Calculated properties

When monoclinic SmYb4O(BO3)3 [Cm, no. 8] is calculated with DFT-r2SCAN, the electrons per atom (filled shells, B 2p) is 1.1, the band centre from the valence band top (filled shells, B 2p) is -9.00 eV, the electrons per atom (filled shells, O 2p) is 4.9 and the band centre from the valence band top (filled shells, O 2p) is -7.19 eV.